DFT results

## Pb5Se2I6 (C2/m, no. 12)
r2SCAN+rVV10 results
mean distance from the Se site to its 4 nearest neighbours: 2.863 Å